Calculated properties

crystal, space group, case, theory, remark, result, experiment
CaLaCo4, "F-43m, cubic", "point defect La_Ca^×, 24 atoms/cell", PBEsol+DMFT, -, largest local d moment surviving at long times in the paramagnet 0.598 μ_B; maximum equal-time d-shell moment 1.539 μ_B, -
Ag2ZnSnS3Te, "P1, triclinic", "point defect Cl_Te, substitution level 1/5", HSE06, -, computed largest gap near EF 0.875 eV; net μ_spin per cell 1 μ_B; largest on-site spin moment 0.183 μ_B, -
Pd3CuO6, "R3, rhombohedral", -, LDA, -, "near-Fermi-level density of states (DOS, window half-width ≈ 0.4 eV) 0.527 states/eV per atom", -
FeAgPd5Cu2, "Fmm2, orthorhombic", -, MACE-MPA-0 (machine-learned potential), -, ΔEf -0.07 eV/atom, -
Co3Ag2Cu3, Cm, "neutral Co-on-Ag antisite (site 2 of 2), 24-atom cell", HSE06, -, "near-Fermi-level density of states (DOS, window half-width ≈ 0.4 eV) 0.255 states/eV per atom", -
Ba4Sr3MgSi4, "Pm, monoclinic", -, PBEsol+D3(BJ), doubtful: it includes the strain energy of another functional's geometry, mixing energy relative to BaSrSi and BaMgSi in the Pnma structure 17.15 meV/atom, -
Ti2TeSe6, "C2/m, monoclinic", "two-dimensional structure, 1 ML", HSE12, -, computed direct band gap 1.035 eV, -
LaCoIrGe2 (100), "I-4m2, tetragonal", 8.2-Å-thick slab, GAM, -, vacuum work function 3.81 eV, -
MnCr2GeS6, "R3, rhombohedral", -, HSE06, doubtful, computed largest gap near EF 1.043 eV, -
Hf2Zr2Al3, "Cmmm, orthorhombic", "point defect C_i^×, 28 atoms/cell", HSE06, -, "near-Fermi-level density of states (DOS, window half-width ≈ 0.4 eV) 0.422 states/eV per atom", -
SrAg2SeTe (11-20), "P3m1, trigonal", 4.5-Å-thick slab, PBEsol, -, computed band gap 1.55 eV, -
Ag3BrI2, Imm2, "(010) surface, 13.5 Å film", PBEsol, -, E_vac − E_CBM 4.21 eV, -
RhPd8 (110), "I4/mmm, tetragonal", 17.4-Å-thick slab, r2SCAN+SOC, -, vacuum work function 5.02 eV, -
Ag2GeS2Te (010), "Imm2, orthorhombic", 11.9-Å-thick slab, PBEsol, -, ionization potential 4.89 eV, -
CaSc4Ni5, "P4/mmm, tetragonal", -, HSE06, -, "near-Fermi-level density of states (DOS, window half-width ≈ 0.2 eV) 0.459 states/eV per atom", -
B3 beryllium selenide, -, -, SevenNet-l3i5 (machine-learned potential), -, V/N 17.4 Å^3/atom, -
TiAl6, "C2/m, monoclinic", -, r2SCAN, -, a 9.563 Å; lattice parameter b 2.838 Å; unit-cell parameter c 8.426 Å; ρ 3.078 g cm⁻³; mean nearest-neighbor separation 2.764 Å; lattice angle β of the conventional cell 98.22 deg, -
Tl2PtCl4Br2, I4/mmm, "(101) surface, 11.4 Å film", r2SCAN, -, surface energy γ 0.08 J m-2, -
ordered ZrBr0.5Cl1.5I2, "P1, triclinic", -, HSE06+D3, -, V/N 37.7 Å^3/atom, -
TiMo3Ga2C2, P3m1, -, PBEsol, -, stiffness matrix element C33 311.6 GPa; stiffness matrix element C44 144.2 GPa; Poisson's ratio (Hill) 0.254; polycrystalline longitudinal sound velocity 6.631 km s⁻¹; polycrystalline shear wave velocity 3.808 km s⁻¹; Debye characteristic temperature from elastic data 535.5 K, -
Sc2RuZn2 (101), "I4/mmm, tetragonal", 6.3-Å-thick slab, HSE12s, doubtful: it includes the strain energy of another functional's geometry, surface energy γ 1.80 J m-2, -
wurtzite cadmium monosulfide, "P6_3mc, hexagonal", "point defect Lu_Cd, substitution level 1/18", PBEsol, doubtful, ΔE_sub -1.68 eV, -
LaNi4Si, "Cmmm, orthorhombic", "point defect Zr_La, substitution level 1/6", PBEsol, -, ΔE_sub -0.22 eV, -
Na3Ca3AlSb4, P63mc, "neutral H interstitial, 44-atom cell", DD-RSH-CAM, doubtful, net μ_spin per cell 1 μ_B, -
Cs4Sn3PbBr12, "I4/m, tetragonal", -, TPSS, doubtful: it includes the strain energy of another functional's geometry, ΔEf -1.36 eV/atom, -
SrTiO3, P21/m, "(010) surface, 5.8 Å film", PET-OMat-S (machine-learned potential), -, surface energy γ 0.75 J m-2, -
ZrCu2Zn10, P-1, "Mg substituting for Zn (10-fold site), 1 in 20", PBEsol, -, ΔE_sub 0.54 eV, -
Sc5Pd2As, "Fmmm, orthorhombic", -, r2SCAN+SOC, -, "near-Fermi-level density of states (DOS, window half-width ≈ 0.4 eV) 0.814 states/eV per atom", -
ordered InCl0.6I0.4 (010), "C2/m, monoclinic", 9.5-Å-thick slab, r2SCAN, -, computed band gap 2.37 eV, -
BaCdOPo, "P6_3mc, hexagonal", -, MS0, doubtful: it includes the strain energy of another functional's geometry, ΔEf -1.53 eV/atom, -
YIn7, "Fm-3m, cubic", -, HSE06, -, "near-Fermi-level density of states (DOS, window half-width ≈ 0.4 eV) 0.422 states/eV per atom", -
Rh2O3(II)-type diiron trioxide, "Pbcn, orthorhombic", -, HSE06, -, computed largest gap near EF 2.180 eV; computed occupied-unoccupied gap 2.180 eV; largest on-site spin moment 4.181 μ_B, "Fe2O3 (α, R-3c): ordered moment 4.9 μB (for Fe, 4.2 K); Fe2O3 (γ): band gap 2.25 eV"